According to HSE, Na incorporated on the Zn sublattice complexed with Ag incorporated on the Zn sublattice in ZnO (charge 0, spin 1, about Cs symmetry, nucleus: Na with 4 O at 2.17 to 2.24 Å, part of the defect, 3.2 Å from the atom with the most spin) (remark: the isotropic part lacks core polarization) has a principal ²³Na hyperfine value (smallest in size) of -0.41 MHz, a principal ²³Na hyperfine value (middle in size) of -1.80 MHz and a principal ²³Na hyperfine value (largest in size) of -2.32 MHz.